a-InGaZnO4 (cooling rate 3 K/ps), O atom (neighbours Ga at 1.96 Å (which has 5 O), In at 2.16 Å (6 O), In at 2.21 Å (6 O), In at 2.26 Å (5 O)), quenched, defect-free, sample ID 6, 1 eV broadening applied, energy calibrant: measured ZnO peak by r2SCAN with a full core hole (remark: such values missed their lab check; a learned potential made the glass) -> E_onset (O K-edge, σ = 0.25 Mb) 532.09 eV, absorption-weighted mean photon energy ⟨E⟩ at the O K edge from 528 to 548 eV 538.45 eV, O K-edge XAS peak position (1st of 3 peaks) 533.8 eV, O K-edge photoabsorption peak location (no. 2 of 3) 537.2 eV, E_peak (O K-edge absorption, peak 3 of 3) 539.3 eV